Task: estimate the HSE06 ΔSCF on r2SCAN geometries result for an In atom (neighbours O at 2.10, 2.19, 2.28, 2.32 and 2.42 Å; H at 1.77 Å; nearest metal Ga at 3.10 Å; 1.77 Å from the defect) at interstitial H (charge -1; as H on metal; nearest metals In at 1.8 Å, In at 2.2 Å, Zn at 2.4 Å, In at 2.5 Å and In at 3.1 Å) in amorphous multicomponent oxide with In, Ga and Zn cations in a mole ratio of 4:2:3 (remark: not checked against measurements; a learned potential made the glass; usually not the lowest form at this charge; without the cell's charged background, about 0.2 eV higher per unit of positive charge).
Answer: In 3d core-level shift (CLS) from the mean In binding energy in the pristine film 0.20 eV

Task: estimate the r2SCAN ΔSCF result for an In atom (neighbours O at 2.11, 2.17, 2.23, 2.26, 2.38 and 2.61 Å; H at 1.86 Å; nearest metal Ga at 3.00 Å; 1.86 Å from the defect) at an O vacancy holding one H (charge -1; as H on metal; the missing O was bonded to 2 In and 1 Ga; nearest metals In at 1.4 Å, In at 1.9 Å, Ga at 2.2 Å, In at 3.4 Å and In at 3.4 Å) in non-crystalline In-Ga oxide of metal composition In:Ga = 2:1 (remark: not checked against measurements; a learned potential made the glass; metals trap two of the electrons, and in HSE06 such forms are almost never as stable as charge +1; without the cell's charged background, about 0.2 eV higher per unit of positive charge).
Answer: In 3d core-level shift (CLS) from the mean In binding energy in the pristine film -0.42 eV

Q: What does HSE06 ΔSCF on r2SCAN geometries give for an In atom (neighbours O at 2.04, 2.10, 2.13 and 2.25 Å; nearest metal In at 3.13 Å; 3.85 Å from the defect) at an O vacancy (charge +2; the missing O was bonded to 4 In; nearest metals In at 2.1 Å, In at 2.2 Å, In at 2.3 Å, In at 2.7 Å and In at 3.5 Å) in glassy In₂O₃ (remark: not checked against measurements; a learned potential made the glass; the structure isn't a minimum in HSE06; includes a lasting rearrangement of the glass; without the cell's charged background, about 0.2 eV higher per unit of positive charge)?
A: The In 3d core-level shift (CLS) from the mean In binding energy in the pristine film is 0.60 eV.

Task: estimate the HSE06 ΔSCF on r2SCAN geometries result for an In atom (neighbours O at 2.10, 2.15, 2.18, 2.26 and 2.30 Å; H at 1.86 Å; nearest metal Ga at 3.00 Å; 1.86 Å from the defect) at interstitial H (charge -1; as H on metal; nearest metals In at 1.9 Å, In at 2.1 Å, Ga at 3.1 Å, Ga at 3.1 Å and Zn at 3.4 Å) in InGaZnO₄ (amorphous, low density, 5.24 g/cm³) (remark: not checked against measurements; a learned potential made the glass; usually not the lowest form at this charge; without the cell's charged background, about 0.2 eV higher per unit of positive charge).
Answer: In 3d core-level shift (CLS) from the mean In binding energy in the pristine film -0.64 eV